{"compound": "(100) monoclinic NbW2Mo3 surface", "space_group": "C2/m, no. 12", "system": "19.0 Å film", "method": "r2SCAN", "DOS within ~0.2 eV of EF [states/eV per atom]": 0.584}
{"compound": "(11-20) rhombohedral SnSi4C3Ge2 surface", "space_group": "R3m, no. 160", "system": "7.0 Å film", "method": "r2SCAN", "DOS within ~0.2 eV of EF [states/eV per atom]": 0.177}
{"compound": "InSn", "space_group": "P63/mmc", "system": "(10-10) surface, 8.0 Å film", "method": "PBE", "DOS within ~0.2 eV of EF [states/eV per atom]": 0.663}
{"compound": "monoclinic ordered Zr0.5Ti0.5Se2", "space_group": "P2/m, no. 10", "method": "r2SCAN", "DOS within ~0.2 eV of EF [states/eV per atom]": 0.126}
{"compound": "(11-20) trigonal LiNiSSe surface", "space_group": "P3m1, no. 156", "system": "5.2 Å film", "method": "PBE", "DOS within ~0.2 eV of EF [states/eV per atom]": 0.700}
{"compound": "Si2CGe", "space_group": "R3m", "method": "PBE+rVV10L", "DOS within ~0.2 eV of EF [states/eV per atom]": 0.240, "Fermi-surface average of vF [10⁵ m/s]": 8.236}
{"compound": "tetragonal Ti4O5", "space_group": "I4/m, no. 87", "method": "PBE", "DOS within ~0.2 eV of EF [states/eV per atom]": 0.447}
{"compound": "(11-20) PtCoO2 delafossite surface", "system": "5.6 Å film", "method": "PBEsol", "DOS within ~0.2 eV of EF [states/eV per atom]": 0.708, "spin polarisation in the vicinity of the Fermi level [%]": -31.64, "maximum local spin moment [Bohr magnetons]": 1.613}
{"compound": "(010) monoclinic Ti3SeS2 surface", "space_group": "Cm, no. 8", "system": "8.2 Å film", "method": "RPBE", "DOS within ~0.2 eV of EF [states/eV per atom]": 0.795}
{"compound": "InAl3", "space_group": "P63/mmc", "system": "(0001) surface, 12.8 Å film", "method": "RPBE", "DOS within ~0.2 eV of EF [states/eV per atom]": 0.457}
{"compound": "tetragonal niobium disulphide (NbS2)", "space_group": "P42/mnm, no. 136", "system": "(100)-oriented surface, 6.0 Å film", "method": "PBEsol", "DOS within ~0.2 eV of EF [states/eV per atom]": 0.582}
{"compound": "Ru2FePb", "space_group": "Fm-3m", "method": "LDA (VWN)", "remark": "doubtful", "DOS within ~0.2 eV of EF [states/eV per atom]": 0.763, "spin polarisation in the vicinity of the Fermi level [%]": 30.96}
{"compound": "orthorhombic ScVGe4", "space_group": "F222, no. 22", "method": "LDA", "DOS within ~0.2 eV of EF [states/eV per atom]": 0.424}
{"compound": "(0001) hexagonal ReFe3 surface", "space_group": "P63/mmc, no. 194", "system": "8.0 Å film", "method": "PBE", "remark": "doubtful", "DOS within ~0.2 eV of EF [states/eV per atom]": 1.549}
{"compound": "Ti", "space_group": "Fm-3m", "method": "PBEsol", "DOS within ~0.2 eV of EF [states/eV per atom]": 1.646, "Fermi-surface average of vF [10⁵ m/s]": 3.562}
{"compound": "In", "space_group": "R-3m", "system": "(10-11) surface, 11.5 Å film", "method": "r2SCAN+D3(BJ)", "remark": "doubtful", "DOS within ~0.2 eV of EF [states/eV per atom]": 0.585}
{"compound": "(10-10) rhombohedral AuAg surface", "space_group": "R-3m, no. 166", "system": "5.9 Å film", "method": "revPBE", "DOS within ~0.2 eV of EF [states/eV per atom]": 0.378}
{"compound": "cubic aluminum (Al)", "space_group": "Fm-3m, no. 225", "system": "(111)-oriented surface, 7.0 Å film", "method": "r2SCAN", "remark": "doubtful", "DOS within ~0.2 eV of EF [states/eV per atom]": 0.307}
{"compound": "hexagonal ZrWC2", "space_group": "P-6m2, no. 187", "method": "PBE", "DOS within ~0.2 eV of EF [states/eV per atom]": 0.637, "Fermi-surface average of vF [10⁵ m/s]": 3.067}
{"compound": "(10-10) hexagonal Mg2PtSi surface", "space_group": "P63/mmc, no. 194", "system": "7.4 Å film", "method": "PBE", "remark": "doubtful", "DOS within ~0.2 eV of EF [states/eV per atom]": 0.436}
{"compound": "(11-20) hexagonal BaAu2 surface", "space_group": "P6/mmm, no. 191", "system": "7.2 Å film", "method": "PBE", "remark": "doubtful", "DOS within ~0.2 eV of EF [states/eV per atom]": 0.258}
{"compound": "orthorhombic CrFeRh2", "space_group": "Pmmm, no. 47", "method": "revPBE", "remark": "doubtful", "DOS within ~0.2 eV of EF [states/eV per atom]": 0.872, "Fermi-surface average of vF [10⁵ m/s]": 3.527, "spin polarisation in the vicinity of the Fermi level [%]": -7.45, "maximum local spin moment [Bohr magnetons]": 2.647}
{"compound": "(001) monoclinic Fe4B3 surface", "space_group": "C2/c, no. 15", "system": "7.5 Å film", "method": "r2SCAN", "DOS within ~0.2 eV of EF [states/eV per atom]": 0.465, "spin polarisation in the vicinity of the Fermi level [%]": -12.54, "maximum local spin moment [Bohr magnetons]": 2.791}
{"compound": "(111) L12 LiAu3 surface", "system": "9.2 Å film", "method": "revPBE", "remark": "doubtful", "DOS within ~0.2 eV of EF [states/eV per atom]": 0.301}